Computed values

- ZrSeTe, sheet, +1.6% uniaxial strain in its plane, at right angles to a shortest lattice vector, other dimensions held: GGA-PBEsol ⟨dNN⟩ 2.736 Å, z_max − z_min of the atomic positions 3.355 Å, shortest Te nearest-neighbour distance 2.899 Å, largest Te–ligand distance in the first coordination shell 2.904 Å
- ordered TiTa0.5Nb0.5Si4 (Cm), +1% [001] uniaxial strain, lateral dimensions fixed: GGA-PBEsol ⟨dNN⟩ 2.505 Å, shortest Si nearest-neighbour distance 2.414 Å, largest Si–ligand distance in the first coordination shell 2.800 Å
- Sc2LuAlO6 (P-6m2), +3% uniaxial strain along [0001], other dimensions held: GGA-PBEsol ⟨dNN⟩ 2.025 Å, shortest Al nearest-neighbour distance 1.840 Å, largest Al–ligand distance in the first coordination shell 1.976 Å
- ordered GaP0.8As0.2 (R3m), +1.6% [1-100] uniaxial strain, lateral dimensions fixed: GGA-PBEsol ⟨dNN⟩ 2.369 Å, shortest Ga nearest-neighbour distance 2.358 Å, largest Ga–ligand distance in the first coordination shell 2.451 Å
- CaPbTe2 (P4/mmm), (001) plane strained biaxially by +2.4%, remaining dimensions unchanged: GGA-PBE ⟨dNN⟩ 3.244 Å, shortest Pb nearest-neighbour distance 3.244 Å, largest Pb–ligand distance in the first coordination shell 3.326 Å
- TiMoTe4 (P-6m2), (0001) plane strained biaxially by +3%, remaining dimensions unchanged: rev-vdW-DF2 ⟨dNN⟩ 2.789 Å, shortest Mo nearest-neighbour distance 2.781 Å, largest Mo–ligand distance in the first coordination shell 2.781 Å
- NaGe3P3 (Pmc21), (001) plane strained biaxially by -3%, remaining dimensions unchanged: GGA-PBE ⟨dNN⟩ 2.434 Å, shortest P nearest-neighbour distance 2.337 Å, largest P–ligand distance in the first coordination shell 2.395 Å
- CaMnAsBi (I-4m2), same cell size and shape as BaMnAsBi: GGA-PBE ⟨dNN⟩ 2.984 Å, average of the 12 shortest interatomic distances from the Ca site 3.635 Å
- ordered Ge1.5Si1.5N4 (P-6), (0001) plane strained biaxially by -2.25%, remaining dimensions unchanged: GGA-PBEsol ⟨dNN⟩ 1.749 Å, shortest Ge nearest-neighbour distance 1.815 Å, largest Ge–ligand distance in the first coordination shell 1.843 Å
- Hf2Ta3NbC6 (Pm), -3% biaxial strain in the (001) plane, other dimensions held: r²SCAN ⟨dNN⟩ 2.202 Å, shortest Nb nearest-neighbour distance 2.205 Å, largest Nb–ligand distance in the first coordination shell 2.213 Å
- hafnium carbide (HfC) (Fm-3m), same cell size and shape as NbC: GGA-PBE ⟨dNN⟩ 2.239 Å, average of the 6 shortest interatomic distances from the Hf site 2.239 Å
- argutite (germanium dioxide), strained +2.25% in shear between [100] and [001]: GGA-PBE ⟨dNN⟩ 1.889 Å, shortest Ge nearest-neighbour distance 1.889 Å, largest Ge–ligand distance in the first coordination shell 1.948 Å